triclinic NICl [P-1] / vdW-DF-cx / volume: 27.6 Å³/atom